Within r²SCAN, an O atom (bonded to 1 In and 2 Ga; 2.82 Å from the defect) at an O vacancy (charge +2; the missing O was bonded to 2 Ga and 1 Zn; nearest metals Ga at 2.0 Å, Ga at 2.3 Å, Ga at 2.6 Å, Zn at 2.7 Å and In at 3.4 Å) in amorphous InGaZnO_x (In/Ga/Zn molar ratio 1/4/1) (remark: not checked against measurements; a learned potential made the glass; includes a lasting rearrangement of the glass; without the cell's charged background, about 0.2 eV higher per unit of positive charge; with the core hole its sign may differ) is found to have an initial-state O 1s binding-energy shift (relative to its element's mean in the defect-free film) of 0.66 eV and an initial-state O 1s binding-energy shift (relative to the same atom without the defect) of 0.20 eV.
An O atom (bonded to 3 In and 1 Ga; 2.60 Å from the defect) at interstitial H (charge -1; as H on metal; nearest metals In at 1.8 Å, In at 1.9 Å, In at 2.7 Å, In at 3.0 Å and Zn at 3.2 Å) in amorphous In-Ga-Zn oxide (In:Ga:Zn = 3:2:1) was studied in r²SCAN (remark: not checked against measurements; a learned potential made the glass; usually not the lowest form at this charge; without the cell's charged background, about 0.2 eV higher per unit of positive charge; with the core hole its sign may differ), where its initial-state O 1s binding-energy shift (relative to its element's mean in the defect-free film) equals 0.15 eV and its initial-state O 1s binding-energy shift (relative to the same atom without the defect) equals -0.21 eV.